Zn₄Hg₄Mg₇PbS₁₆ [I4̄], no spin by r2SCANh => volume 23.2 Å³ per atom
Zr₈Hf₂₄N [C2], no spin by r²SCAN => volume 22.1 Å³ per atom
Sc₄CS₂ [R3̄m] by r2SCAN+rVV10 => volume 17.4 Å³ per atom
Cu₂Ta₃ [I4/mmm] by optB86b-vdW => volume 15.6 Å³ per atom
V₈CuBi₇O₃₂ [P1] by r²SCAN => volume 13.2 Å³ per atom
TiZrB₂ [Amm2] by r²SCAN => volume 12.1 Å³ per atom
Y₃Ag₄SbS₈O₃₂ [Cm], no spin by r2SCANh => volume 14.6 Å³ per atom
InRhEu [Pnma] by r²SCAN => volume 22.5 Å³ per atom